Calculated properties

HSE06+D3(BJ) predicts that interstitial H near the interface of amorphous HfO2 on monolayer MoS2 (0.2 Å into the amorphous HfO2 from interface 1, bonded to 1 O at charge +1, bonded to 1 Hf at charge -1) (remark: one site in one model; one charge is only metastable; this method missed its lab check; includes rebonding) has a ΔQ between the relaxed geometries of charge states +1 and -1 of 13.2 amu^½ Å. r2SCAN gives an extra Mg atom in amorphous Ti37Al27C36 (relaxed from the largest voids, mean over sites) (remark: this method missed its lab check; a learned potential made the glass; single hops understate the barrier to diffusion) a minimum single-hop barrier of 1.25 eV and a solution energy at the saddle point of the lowest-barrier hop, relative to bulk Mg of 1.91 eV. rev-vdW-DF2 predicts that an ordered monolayer of the alkyne C12H5F17 (Si-H* + R-C≡CH → Si-CH=CHR*, R = 1H,1H,2H,2H-perfluorodecyl) on Si(111), with one H on each top Si atom (2.61 molecules per nm², 1 per cell) (remark: this kind of calculation missed its lab check; such changes were mostly too negative) has a change in work function after coating, taken as the vacuum-level step with band bending neglected of 0.64 eV. RPBE on rescaled r2SCAN geometries predicts that interstitial N in CuAl2 in I4/mcm (under 1 bar of N2, if no compound forms) (remark: not checked against measurements; beyond the dilute limit, so only a formal value) has a log10 of the nitrogen solubility (atoms per host atom) at 100 °C of 5.6, a log10 of the nitrogen solubility (atoms per host atom) at 400 °C of 0.9 and a log10 of the nitrogen solubility (atoms per host atom) at 800 °C of -1.3. r2SCAN gives an O atom (bonded to 4 In; 2.93 Å from the defect) at an O vacancy holding one H (charge -1; as H on metal; the missing O was bonded to 1 In, 2 Ga and 1 Zn; nearest metals Ga at 1.8 Å, In at 2.0 Å, In at 2.2 Å, Zn at 2.5 Å and In at 3.2 Å) in a-InGaZnO (In:Ga:Zn = 1:2:1) (remark: such values missed their lab check; a learned potential made the glass; the structure isn't a minimum in HSE06; metals trap two of the electrons, and in HSE06 such forms are almost never as stable as charge +1) a NQCC C_Q for ¹⁷O of 2.43 MHz and a quadrupolar asymmetry parameter ηQ of 0.56. LAK ΔSCF on r2SCAN geometries gives an In atom (with a share of the trapped electrons; neighbours O at 2.12, 2.26, 2.29 and 2.48 Å; nearest metal In at 2.89 Å; 1.85 Å from the defect) at an O vacancy (charge 0; the missing O was bonded to 2 In and 1 Ga; nearest metals In at 1.9 Å, In at 2.0 Å, Ga at 2.9 Å, Zn at 3.9 Å and Zn at 4.0 Å) in InGaZnO4 in a low-density amorphous state at 5.53 g/cm³ (remark: not checked against measurements; a learned potential made the glass) an In 3d BE shift vs. mean In BE of the defect-free film of -0.05 eV. r2SCAN gives an O atom (bonded to 3 In and 1 Zn; 2.99 Å from the defect) at interstitial H (charge -1; as H on metal; nearest metals Zn at 1.7 Å, In at 1.9 Å, Ga at 2.4 Å, Zn at 3.2 Å and In at 3.3 Å) in amorphous In-Ga-Zn oxide (In:Ga:Zn = 3:1:2) (remark: such values missed their lab check; a learned potential made the glass; usually not the lowest form at this charge) a NQCC C_Q for ¹⁷O of -1.27 MHz and a quadrupolar asymmetry parameter ηQ of 0.39. RPA@PBEsol//r2SCAN+rVV10 gives SiH2Cl2 adsorbed on TiN(111) with a full monolayer of NH at the next N lattice sites (not dissociated, surface concentration 1.08E14 cm-2) (remark: not checked against measurements; an idealized termination) a ΔE_ads (negative means binding) of -0.28 eV.